Simulation summary

With DD-PBE0 on HSE06 geometries, we obtain for the (F_i–Mo_In) defect complex in bixbyite indium oxide [Ia-3] (charge 0, spin 1, on the In site with 6 O at a mean 2.19 Å, about C1 symmetry, nucleus: In with 6 O at 2.13 to 2.22 Å, 3.35 Å from the atom with the most spin) (remark: the sign means little, as η is near 1) a quadrupole coupling eQVzz/h of ¹¹⁵In of 127 MHz.
Calculations on W on Ga's site in InGaZnO4 [P2/m] (Ga and Zn ordered in rows, charge +1, spin 1, about Cs symmetry, nucleus: In with 6 O at 2.14 to 2.23 Å, 3.69 Å from the atom with the most spin, mean of 2 alike) with PBEsol on HSE06 geometries yield a quadrupole coupling eQVzz/h of ¹¹⁵In of 148 MHz and a net spin on the atom (in its Voronoi cell) of 0.011 electrons.